Crystal; Space group; System; Theory; Remark; E_surf [J m⁻²]
(112̄0)-oriented hexagonal TiPo surface; No. 194; slab thickness = 3.7 Å; r2SCAN+D3(BJ)+SOC; doubtful: it includes the strain energy of another functional's geometry; 0.57
(1 0 0)-oriented monoclinic Co₃AlSi₅ surface; No. 15; slab thickness = 11.4 Å; r²SCAN; -; 1.87
Ag2HgGeSe4; I-42m; (100) surface, 8.8 Å film; r²SCAN; -; 0.44
(1 0 0)-oriented orthorhombic V₄WRu surface; No. 65; slab thickness = 8.4 Å; optB88-vdW; doubtful: it includes the strain energy of another functional's geometry; 2.97
Mn2Ga2Ge; P-3m1; (10-10) surface, 7.1 Å film; PET-OMat-S (machine-learned potential); -; 1.33
(1 0 0)-oriented monoclinic Y₂Al₃Si₂ surface; No. 12; slab thickness = 14.9 Å; HISS; doubtful: it includes the strain energy of another functional's geometry; 1.36
(1 0 0)-oriented tetragonal WRu₃ surface; No. 139; slab thickness = 5.7 Å; r²SCAN; -; 3.40
MgPb2S2Se; P-3m1; (10-10) surface, 14.0 Å film; HSE06; -; 0.36
(0 1 0)-oriented monoclinic Zr₂Ti₂C₃ surface; No. 12; slab thickness = 8.1 Å; PBEsol; -; 3.13
(1 1 0)-oriented tetragonal Ni₃AgAl₄ surface; No. 123; slab thickness = 8.1 Å; r2SCAN+rVV10; -; 1.78
(1 0 0)-oriented tetragonal ordered Ca₃Ga₀.₅Al₀.₅ surface; No. 139; slab thickness = 10.5 Å; r²SCAN; -; 0.59
(1 0 0)-oriented orthorhombic Rb₅Au₃O₂ surface; No. 55; slab thickness = 14.6 Å; PET-MAD-S 1.6+D3(BJ) (machine-learned potential); -; 0.43